| formula | symmetry | system | theory | remark | result | measured |
|---|---|---|---|---|---|---|
| (201)-oriented CuBe3 surface | P-4m2 | - | DFT (r2SCAN) | - | surface energy 2.5 J m⁻² | - |
| FeNiP | P4/nmm | - | DFT (r2SCAN) | - | magnetic moment per atom 0.0 Bohr magnetons per atom | - |
| Na2VCl6 | R-3 | - | r2SCAN+rVV10 | - | formation enthalpy -1.8 eV/atom | - |
| AgNiF3 | Cmcm | - | DFT (r2SCAN) | - | atomic volume 12 Å3/atom | - |
| (001)-oriented Hf2Sb surface | I4/mmm | - | DFT (r2SCAN) | - | work function Φ 3.3 eV | - |
| Mg2Sn3O8 | P4332 | - | DFT (r2SCAN) | - | atomic volume 13 Å3/atom | - |
| Cu3Hg2Al2 | I4/mmm | - | DFT (r2SCAN) | - | formation enthalpy 0.0 eV/atom | - |
| KAuF6 | R-3 | - | r2SCAN+rVV10 | - | bulk modulus K 27 GPa | - |
| SnTe | P41212 | - | rev-vdW-DF2 | - | crystallographic density Dx 6.38 g/cm^3; decomposition energy (negative if stable) 33 meV/atom | SnTe (Fm-3m): density = 6.45 g/cm³ (298 K) |
| Ti8Ru13Ge7 | P4/nmm | - | DFT (r2SCAN) | - | shear modulus 121 GPa; Young's modulus of elasticity 309 GPa | - |
| Hf4AgHg2N2 | P2/m | - | DFT (r2SCAN) | - | bulk modulus K 144 GPa | - |
| (001)-oriented CsRuIr2As3 surface | F222 | slab: large | BEEF-vdW, on RPBE's structures | relaxed again to a volume 8% larger than its try's | BEEF-vdW adsorption energy of CO -0.32 eV | - |